When LiAg2F6 (Pc) is calculated with HSE, the calculated band-gap energy is 1.66 eV.
We ran r²SCAN on Ba2BiCoO6 (I4/mmm) and found that its calculated band-gap energy is 0.20 eV.
When SnMgLu6O12 (R-3, no. 148) is calculated with HSE, the calculated band-gap energy is 3.78 eV.
When GaCoCr2 (P21/m, no. 11) is calculated with r²SCAN, the calculated band-gap energy is 0.00 eV.
We ran r2SCAN+rVV10 on CaY2Po4 (Cmcm) and found that its calculated band-gap energy is 0.51 eV.
When ScRbCl3 (P63/mmc, no. 194) is calculated with HSEsol, the calculated band-gap energy is 1.10 eV.
When Be3Mg2Cs2F12 (P213, no. 198) is calculated with r²SCAN, the calculated band-gap energy is 8.60 eV.
We ran r2SCAN+rVV10 on Be4HgSe5 (P21, no. 4) and found that its calculated band-gap energy is 2.69 eV.
When MoIn2O5 (C2/c, no. 15) is calculated with r2SCAN+U, the calculated band-gap energy is 0.91 eV.
When rutile MoO2 (P42/mnm) is calculated with HSE, the calculated band-gap energy is 0.27 eV.
When Be8MgP6 (P21/m, no. 11) is calculated with r²SCAN, the calculated band-gap energy is 1.17 eV.
When MoZn2YO6 (R-3m, no. 166) is calculated with r²SCAN, the calculated band-gap energy is 0.00 eV.
When glaserite-type tripotassium sodium diselenate (P-3m1, no. 164) is calculated with r²SCAN, the calculated band-gap energy is 4.70 eV.
We ran r2SCAN+rVV10 on PtAlCrSe4 (P2/m) and found that its calculated band-gap energy is 0.00 eV.
When Sr2C2S (R-3m, no. 166) is calculated with HSE, the calculated band-gap energy is 3.77 eV.
When TaCO4 (R-3, no. 148) is calculated with r²SCAN, the calculated band-gap energy is 3.52 eV.
When FeNa3As2 (Ibam, no. 72) is calculated with r²SCAN, the calculated band-gap energy is 0.79 eV.
When PtBaI4 (I4/mcm, no. 140) (start: HSE06) is calculated with GW (G0W0 from HSE06), the calculated band-gap energy is 2.86 eV.
When Hf2Si3Bi2 (I4/mmm, no. 139) is calculated with r2SCAN+rVV10, the calculated band-gap energy is 0.00 eV.
When LuBaRbTeO6 (F-43m, no. 216) is calculated with HSE, the calculated band-gap energy is 4.57 eV.
We ran HSE on GaGeRuO6 (P42nm) and found that its calculated band-gap energy is 1.78 eV.
When titanium(III) oxide (Ti2O3) (C2/c, no. 15) is calculated with r2SCAN+U, the calculated band-gap energy is 0.96 eV. As measured, Ti2O3 (α, R-3c) has a band gap of 0.1 eV (approximate value).
When Sn2PbHg3Na2K4 (Cmcm, no. 63) is calculated with r2SCAN+rVV10 (remark: without spin-orbit coupling), the calculated band-gap energy is 0.00 eV.
We ran r2SCAN+rVV10 on Ge2Te (Ama2) and found that its calculated band-gap energy is 0.00 eV.